DFT results

With HSE06, without spin-orbit coupling, we obtain for KCaH3 in Pnma (wavelength: 193, thickness: 2000, diameter: 80, bias: 5, gap: HSE06, bands: semilocal) a computed bandgap of the photodiode absorber of 4.52 eV.

With r2SCAN+rVV10, we obtain for Sn2TeBr2 in R-3m a D_calc of 5.27 g/cm3, a decomposition energy (negative if stable) of 53 meV/atom and an E_coh of 3.04 eV per atom.

With Boltzmann equation in r2SCAN, we obtain for CeTa3Se6 in P6322 (temperature: 300) a r2SCAN average phonon linewidth-to-frequency ratio at 300 K of 0.5 % and a relative coherence contribution to the lattice thermal conductivity at 300 K (BTE, r2SCAN) of 1.96 %.

With DFT (r2SCAN), we obtain for ZnSc8Ti9N18 in R-3m an energy width ΔE of the transparent range above the lowest plasmon resonance of 0.00 eV, a hyperbolic window width ΔE of 0.00 eV, a CIE 1976 a,b chroma of 6, a L* of 51, a red–green coordinate a* of -2 and a yellowness (b*) of -6.